Computed values

- TaVGa [#74]: PBEsol+DMFT long-time d-shell moment in the paramagnet (maximum over sites) 0.211 μB, maximum equal-time d-shell moment 1.866 μB, quasiparticle mass renormalisation 1.164
- FePt [#51]: PBEsol+DMFT long-time d-shell moment in the paramagnet (maximum over sites) 2.593 μB, maximum equal-time d-shell moment 2.833 μB